Crystal; Space group; Case; Theory; Remark; Result
Ba₂MgAl₇; P4̄m2; -; r2SCAN-L; -; N(E) within ~0.4 eV of EF 0.289 states/eV per atom
LaZnSi; P6₃/mmc; neutral interstitial silicon, 36-atom supercell; DFT-PBEsol; -; N(E) within ~0.4 eV of EF 0.501 states/eV per atom
PtPd5; P-6m2; (11-20) surface, 8.2 Å film; DFT-PBEsol; -; E_surf 2.0 J/m2
Ca2Ag4ZnAl3; P-4m2; Li substituting for Ag (site 3 of 3), 1 in 16; PET-MAD-S 1.6 (machine-learned potential); -; substitution energy E_sub 0.5 eV
InGa₃N₃As; Cm; (010) surface, 3.5 Å thick; r2SCAN+D4; -; EA 3.3 eV
Fe6Co5Ni; P-3m1; (10-10) surface, 3.4 Å film; PBEsol+SOC; doubtful; N(E) within ~0.2 eV of EF 0.955 states/eV per atom
Ca₂Mg₂CuP₃; P6₃/mmc; neutral phosphorus-on-copper antisite defect, vs. pure elements, 48 atoms/cell; SevenNet-l3i5+D3(BJ) (machine-learned potential); -; defect formation enthalpy ΔHf 1.1 eV
TaRhNi2; P4/mmm; -; DFT-PBEsol; -; Debye temperature from elastic constants 443.8 K
Hf₂RuZn; P4/mmm; neutral ruthenium vacancy defect, vs. pure elements, 32 atoms/cell; GAM; -; defect formation enthalpy ΔHf 3.6 eV
Hf₂Ti₂SnS₁₀; -; sheet; DFT-PBEsol; -; valence band maximum below the vacuum level 6.2 eV
Ba3Al2Bi4; C2/m; -; DFT-PBEsol; -; heat of formation -0.6 eV atom⁻¹
TaWMo₂; Immm; -; DFT (LDA); -; "N(E) within ~0.2 eV of EF 0.431 states/eV per atom; mean magnitude of the group velocity on the Fermi surface 7.596 10⁵ m/s"